Within r2SCAN meta-GGA, FeMn2Se4 (C2/m) is found to have a nearest-neighbour Fe–Se distance of 2.53 Å and a nearest-neighbour Mn–Se distance of 2.54 Å. Within r2SCAN meta-GGA, ZrCrIn5 (P4/mmm) is found to have a nearest-neighbour Cr–In distance of 2.78 Å, a smallest indium–indium separation d_min of 3.18 Å and a nearest-neighbour Zr–In distance of 3.18 Å. Within r2SCAN meta-GGA, BaPd4Sn2Sr (P-6m2) is found to have a nearest-neighbour Pd–Sn distance of 2.71 Å, a nearest-neighbour Sr–Pd distance of 3.10 Å and a nearest-neighbour Ba–Pd distance of 3.28 Å. Within r2SCAN meta-GGA, O2Rb2Sn (P-1) is found to have a nearest-neighbour Sn–O distance of 1.99 Å and a nearest-neighbour Rb–O distance of 2.81 Å. C13H8BrI2NO (P-1) was studied in r2SCAN+rVV10, where its nearest-neighbour H–O distance equals 1.03 Å, its nearest-neighbour C–H distance equals 1.08 Å, its nearest-neighbour C–N distance equals 1.29 Å, its nearest-neighbour C–O distance equals 1.33 Å, its smallest carbon–carbon separation d_min equals 1.38 Å and its nearest-neighbour C–Br distance equals 1.90 Å. FeGe4Pt3Y2 (P-4m2) was studied in r2SCAN meta-GGA, where its nearest-neighbour Pt–Ge distance equals 2.45 Å, its nearest-neighbour Fe–Ge distance equals 2.50 Å and its nearest-neighbour Y–Ge distance equals 3.15 Å. LuO3RbZn (Cmcm) was studied in r2SCAN meta-GGA, where its nearest-neighbour Zn–O distance equals 1.89 Å, its nearest-neighbour Lu–O distance equals 2.25 Å and its nearest-neighbour Rb–O distance equals 2.96 Å. C2GeInTa4 (P-6m2) was studied in r2SCAN meta-GGA, where its nearest-neighbour Ta–C distance equals 2.18 Å, its nearest-neighbour Ta–Ge distance equals 2.69 Å and its nearest-neighbour Ta–In distance equals 3.01 Å. Al2BaSi2Sr (P-3m1) was studied in r2SCAN meta-GGA, where its nearest-neighbour Al–Si distance equals 2.47 Å, its nearest-neighbour Sr–Si distance equals 3.41 Å and its nearest-neighbour Ba–Al distance equals 3.56 Å. Within r2SCAN meta-GGA, AgLa6Mg2 (C2/m) is found to have a nearest-neighbour Mg–Ag distance of 2.79 Å, a nearest-neighbour La–Ag distance of 3.35 Å and a nearest-neighbour La–Mg distance of 3.46 Å. Y6BiP4 (Cmcm) was studied in r2SCAN+rVV10, where its nearest-neighbour Y–P distance equals 2.70 Å and its nearest-neighbour Y–Bi distance equals 3.10 Å. Rb3WF6 (P4/mnc) was studied in r2SCAN+U, where its nearest-neighbour W–F distance equals 2.08 Å and its nearest-neighbour Rb–F distance equals 2.66 Å.